DFT results

[r2SCAN] C in the asymmetric 52.2° Σ75 GB with boundary planes (3 -4 0) and (2 -11 10) in CsCl-structure RuAl, putative ground state, 1.5 solutes/nm² (remark: not checked against measurements): ⟨E_seg⟩ per solute atom (from its most stable bulk RuAl site, negative if bound) = -1.50 eV